First-principles data

Pd2Co3In3 (P-62m) | SCAN | net magnetization: 0.6 μB/atom
orthorhombic Sc2InAlN4 (Cmmm, No. 65) | SevenNet-0 (machine-learned potential) | average volume per atom: 11 Å³/atom
orthorhombic AgSnSb2 (Cmmm, No. 65) | r2SCAN meta-GGA (remark: without LO-TO splitting) | highest phonon wavenumber at q = 0 (without LO–TO splitting): 135 cm-1
CuAgAl2S2Se2 (P1) | MACE-MPA-0 (machine-learned potential) | G_VRH: 21.59 GPa | Young's modulus (Voigt–Reuss–Hill average): 57.91 GPa | ν (Hill average): 0.341 | longitudinal wave speed cL in a polycrystal: 4.606 km/s | shear sound speed (polycrystalline): 2.261 km/s | Debye characteristic temperature from elastic data: 269.8 K
cubic Li2CaSi (F-43m, No. 216) | HSE06 hybrid DFT | theoretical smallest direct gap: 1.454 eV
hexagonal Ca7Be (P-6m2, No. 187) | r2SCAN meta-GGA | ΔEf: 0.3 eV per atom
orthorhombic Cu2GeSSe2 (Cmc21, No. 36), biaxially strained by -1.2% in the (010) plane | B3LYP | theoretical smallest direct gap: 1.381 eV
tetragonal WPd4 (I4/mmm, No. 139) | RPA@r2SCAN | ΔEf: 0.0 eV per atom
monoclinic Na2TlInCl4 (P2/m, No. 10) | HSE06 hybrid DFT | theoretical band gap: 3.3 eV
rhombohedral Cd4HgSSe4 (R3m, No. 160), biaxially strained by -0.8% in the (0001) plane | SOGGA | average volume per atom: 27 Å³/atom
AlPSiS (P3m1) | r2SCAN+rVV10 | orientationally averaged effective hole mass (harmonic average): 0.554 m0
MnAlSn (I4mm) | DFT (PBEsol) | ΔEf: 0.0 eV per atom
rhombohedral Rb3LaCl6 (R-3, No. 148) | DFT-LDA | ΔEf: -2.3 eV per atom
tetragonal YCr2SiP (I4mm, No. 107) | r2SCAN+rVV10 (remark: not the ground state) | mean density of states in a window of roughly ±0.2 eV centred on EF: 0.594 states/eV per atom | spin polarization near the Fermi level: -30.02 % | maximum spin magnetic moment on a single atom: 2.293 μ_B
monoclinic tungsten trioxide (P21/c, No. 14), -3% [100] uniaxial strain | HSE06 hybrid DFT | theoretical band gap: 3.1 eV [experiment: unstrained WO3 (monoclinic, P21/c): band gap 2.8 eV]
CdZn5S4Se2 (P3m1), +2.25% shear strain between [0001] and [11-20] | DD-PBE0 | theoretical band gap: 2.6 eV